Simulation summary

Compound & Space group & Case & Method & Result \\
\hline
monoclinic hafnium(IV) oxide & - & N-H pair (N_i–H_i), charge 0, C1 symmetry, local vibrational mode: the 2nd highest of 4, a bend or wag of H across its bond to N & r2SCAN & ν_harm 1460 cm^-1; wavenumber ν̃ in the harmonic approximation for ²H on the defect's H site 1077 cm^-1; localised-mode wavenumber in the harmonic approximation for ¹⁵N rather than ¹⁴N on the defect's N site 1457 cm^-1; harmonic vibrational frequency with ¹⁸O substituted for ¹⁶O at an O site 1.48 Å from the defect N atom 1457 cm^-1 \\
beta-trisilicon tetranitride & P6_3/m, No. 176 & Fe substitutional on Si & r2SCAN & unpaired-electron count n_unp at a net charge of 0 4; unpaired-electron count n_unp at a net charge of -1 5; unpaired-electron count n_unp at a net charge of -2 4; Fe local moment for q = 0 (PAW sphere) 3.21 μB; Fe local moment for q = -1 (PAW sphere) 3.88 μB; Fe local moment for q = -2 (PAW sphere) 3.41 μB \\